Calculated properties

Zr$_{2}$NbPt intermetallic (P4/mmm) / r²SCAN / average Bader volume of Zr: 15.0 Å^3 / average Bader volume of Nb: 20.1 Å^3 / average Bader volume of Pt: 25.9 Å^3
C6H14Cl5MoN2O2 (P-1) / r²SCAN+rVV10 shifted to the HSE06 gap / zero-frequency electronic refractive index: 1.76 / optical permittivity ε$_{opt}$: 3.10 / n at 589 nm: 1.80 / zero-frequency electronic birefringence Δn(0): 0.106 / birefringence Δn at 589 nm: 0.114 / Abbe value: 25